DFT results

Ca2PH (#129); GGA-PBEsol; static dielectric constant: 21.6
Mg2GeSiO6 (#9); GGA-PBEsol; static dielectric constant: 8.2
KRbS5 (#8); r²SCAN; static dielectric constant: 5.7
yttrium tantalate (YTaO4) (#4); GGA-PBEsol; static dielectric constant: 23.3
AuCsTe (#63); GGA-PBEsol; static dielectric constant: 8.7
vacancy-ordered double perovskite rubidium hexachlorotellurate; GGA-PBEsol; static dielectric constant: 9.6
zinc metasilicate (ZnSiO3) (#72); GGA-PBEsol (remark: doubtful: a label or description may not fit the structure that was computed); static dielectric constant: 5.7
GaAl2PAs2 (#44), +2.25% [100]/[001] shear strain; GGA-PBEsol; static dielectric constant: 12.2
AlInO3 (#161), under biaxial strain of -2% in the (10-10) plane; r²SCAN; static dielectric constant: 13.0
Na2ThP2 (P-3m1); GGA-PBEsol; static dielectric constant: 21.4
Ge2N2O (#44); GGA-PBEsol; static dielectric constant: 7.9
wurtzite aluminium phosphide (#186), under biaxial strain of -1.5% in the (0001) plane; DFT-LDA; static dielectric constant: 10.5; vs observed: unstrained AlP (zincblende, F-43m): static permittivity 9.8 (298 K)
Bi2UO6 (#164), biaxially strained by +3% in the (0001) plane, cell otherwise fixed; r²SCAN; static dielectric constant: 87.5
NpNa5O6 (#12), under biaxial strain of +1.5% in the (100) plane; GGA-PBEsol; static dielectric constant: 13.8
Al3GaP4 (#25), under biaxial strain of +0.75% in the (100) plane; GAM; static dielectric constant: 10.3
table salt (NaCl), under biaxial strain of +2.25% in the (110) plane; GGA-PBEsol; static dielectric constant: 6.6; vs observed: unstrained NaCl (halite, Fm-3m): static permittivity 5.9 (at 1 MHz)
cubic double perovskite BYNO, +0.5% axial strain in the [111] direction; GGA-PBEsol; static dielectric constant: 83.0; vs observed: unstrained Ba2YNbO6 (Fm-3m): static permittivity 33 (at 1 MHz)
Al4GaP5 (#119); GGA-PBEsol; static dielectric constant: 10.9
Cu2ZnBr2I2 (P1); GGA-PBEsol; static dielectric constant: 7.2
TlK2CsCl4 (#10); GGA-PBEsol; static dielectric constant: 11.3
hexalithium uranate (Li6UO6) (#166), under biaxial strain of +2% in the (0001) plane; GGA-PBEsol; static dielectric constant: 7.2
ScNaS2 (#166), -1.5% axial strain in the [11-20] direction; GGA-PBEsol; static dielectric constant: 15.3
lanthanum hafnium oxide (La2Hf2O7) (#4); GGA-PBEsol; static dielectric constant: 30.4; vs observed: La2Hf2O7 (amorphous): static permittivity 18 (approximate, MBD film on Si)
MgZnO2 (I-42d), +0.75% biaxial strain in the (001) plane; GGA-PBEsol; static dielectric constant: 7.4